Calculated properties

compound, symmetry, functional, result
CsRb2PbBr5, Immm, r2SCAN+rVV10, effective mass of electrons along the crystallographic a axis 0.099 m0; b-axis electron effective mass 3.7 m0
K₂UGeO₆, "P4₂/m, No. 84", r2SCAN shifted to the HSE06 gap, threshold energy for direct absorption of 1 per micrometer 4.47 eV; theoretical optical absorption onset relative to Eg 0.16 eV; threshold energy for direct absorption of 10 per micrometer 5.08 eV; direct absorption coefficient at 589 nm 0.00 per μm; ideal solar cell efficiency for a 0.5 μm thick absorber with direct absorption only 0.0 %
SrCu4Ga6, P-6m2, r2SCAN, 3d-projected electron count per Cu site in the occupied bands 9.7; occupied Cu 3d band center relative to the Fermi level -3.72 eV; 4s-projected electron count per Ga site in the occupied bands 1.3; occupied Ga 4s band center relative to the Fermi level -6.32 eV; 4p-projected electron count per Ga site in the occupied bands 2.3; occupied Ga 4p band center relative to the Fermi level -3.88 eV
Ba2Au4Zn3Al, P-4m2, r2SCAN, stiffness matrix element C11 102 GPa; stiffness matrix element C12 33.0 GPa; stiffness matrix element C13 60.4 GPa; stiffness matrix element C33 85.7 GPa; stiffness matrix element C44 24.1 GPa; stiffness matrix element C66 3.2 GPa
Gd2VO4(PO4), I-4m2, r2SCAN, electron effective mass m* 2.00 m0
EuAu3(CN)6·3H2O, P63/mcm, r2SCAN+rVV10, slope of ln(magnetic moment) vs. ln(volume) -0.01; bulk modulus 29.2 GPa
SrRhGe3, I4mm, r2SCAN, avg. Bader vol. (Sr) 18.1 Å³; avg. Bader vol. (Rh) 21.6 Å³; avg. Bader vol. (Ge) 20.3 Å³
MgCrV(PO₄)₂F₂, "P1̄, No. 2", r2SCAN+U, stiffness matrix element C44 70.0 GPa; stiffness matrix element C55 78.7 GPa; stiffness matrix element C66 40.1 GPa; stiffness matrix element C14 -3.2 GPa; stiffness matrix element C15 -37.2 GPa; stiffness matrix element C16 -6.5 GPa
Cs₂Tl₃F₅, "C2/m, No. 12", r2SCAN, V/N 24 Å³/atom
AsIO₅, "Cc, No. 9", HSE06, theoretical smallest valence-to-conduction band separation at the same k-point 3.95 eV; theoretical band-gap energy (incl. SOC) 3.85 eV; theoretical smallest direct gap including spin–orbit coupling (SOC) 3.89 eV
Cs₂IrI₂Br₄, "I4/mmm, No. 139", r2SCAN+rVV10, avg. Bader vol. (Cs) 36.5 Å³; avg. Bader vol. (Ir) 16.7 Å³; avg. Bader vol. (I) 42.1 Å³; avg. Bader vol. (Br) 34.5 Å³
Ti₉InAl₂, "P4/mmm, No. 123", r2SCAN, 3d-projected electron count per Ti site in the occupied bands 2.9; occupied Ti 3d band center relative to the Fermi level -1.26 eV; 5s-projected electron count per In site in the occupied bands 1.2; occupied In 5s band center relative to the Fermi level -6.51 eV; 5p-projected electron count per In site in the occupied bands 2.7; occupied In 5p band center relative to the Fermi level -2.60 eV